Compound; Case; Theory; Remark; Result
H-terminated Si(100)-(2×1) (one H per dimer atom); "band of the C-C stretch of CH3 bonded to C (mixed with the C-C stretch of CH2 bonded to C and Si; one mode per cell) at the reacting site after the step Si-H* + Si(nPr)Cl3 → Si-Si(nPr)Cl2* + HCl, cell area 1.2 nm²"; r2SCAN+rVV10; the product may have lower forms; "d_avg of the bonds involved in the stretching mode 1.524 Å; longitudinal Cartesian force constant between the bonded atoms 18.2 eV/Å²; contrib. of named motion to band 65 %"
α-cristobalite SiO2(101) surface with 4.9 single silanol groups per nm²; "band of the Si-O stretch of OH bonded to Si (mixed with the bend of OH bonded to Si; the lower in wavenumber of 2 such; one mode per cell) at the reacting site after the step O-H* + Ru(EtCp)(dmpd) → O-Ru(dmpd)* + EtCpH (dmpd = 2,4-dimethylpentadienyl), cell area 1.6 nm²"; DFT (PBEsol); the product may have lower forms; d_avg of the bonds involved in the stretching mode 1.632 Å
β-Si3N4(0001) with surface densities of 6.0 nm⁻² for NH2 and 6.0 nm⁻² for NH; "band of the symmetric N-H stretch of weakly hydrogen-bonded NH2 bonded to Si (5 modes per cell) at the reacting site before the step N-MoF5* + NH3 → N-MoF4(NH2)* + HF (earlier: MoF6 binds at N-H and loses F as HF; one surface proton had also moved), cell area 1.5 nm²"; r2SCAN+rVV10; -; "d_avg of the bonds involved in the stretching mode 1.012 Å; longitudinal Cartesian force constant between the bonded atoms 41.8 eV/Å²; d(H···F/N) 2.40 Å"
a-InGaZnO4 surface at a coverage of 6.9 OH/nm²; band of the O-H stretch of weakly hydrogen-bonded OH bonded to two Zn (one mode per cell) at the reacting site after the step O-H* + SiH3(NiPr2) → O-SiH3* + HNiPr2, cell area 1.2 nm²; rev-vdW-DF2; "one small patch, and a learned potential made the glass; the product may have lower forms"; d_avg of the bonds involved in the stretching mode 0.983 Å
bare Rh(111); "band of the C-H stretch of CH3 bonded to two Rh (the higher in wavenumber of 2 such; one mode per cell) at the reacting site after the step AlMe3 → AlMe2* + Me*, 1.0 nm² cell"; rev-vdW-DF2; the product may have lower forms; d_avg of the bonds involved in the stretching mode 1.104 Å
Ru(0001)-(2×2)-O (hcp hollow, 1/4 ML); band of the C-H stretch of CH bonded to two C and Ru (10 modes per cell) at the reacting site after the step RuCp2 → Ru(C5H5)* + C5H5*, cell area 1.0 nm²; rev-vdW-DF2; "another conformer than in r2SCAN+rVV10; the product may have lower forms"; d_avg of the bonds involved in the stretching mode 1.090 Å
Cu(110) (clean); band of the Mo-O stretch of O bonded to two Cu and Mo (one mode per cell) at the reacting site after the step MoO2Cl2 → MoO2Cl* + Cl*, cell area 1.1 nm²; rev-vdW-DF2; the product may have lower forms; d_avg of the bonds involved in the stretching mode 1.815 Å
Mo(110) (clean); band of the Mo-F stretch of F bonded to Mo and W (4 modes per cell) at the reacting site before the step WF5* → WF4* + F* (earlier: WF6 dissociates at its bond to F), cell area 1.1 nm²; r2SCAN+rVV10; -; "d_avg of the bonds involved in the stretching mode 2.208 Å; longitudinal Cartesian force constant between the bonded atoms 4.0 eV/Å²; contrib. of named motion to band 77 %"
(0001)-oriented α-Al2O3 with a bare surface; "band of the antisymmetric Si-C stretch of CH3 bonded to Si (mixed with the rock of CH3 bonded to Si; the lower in wavenumber of 2 such; one mode per cell) at the reacting site after the step SiMe2(NMe2)2 → SiMe2(NMe2)* + NMe2*, cell area 1.4 nm²"; DFT (PBEsol); "other bonds also changed, which the equation doesn't show; the product may have lower forms"; d_avg of the bonds involved in the stretching mode 1.854 Å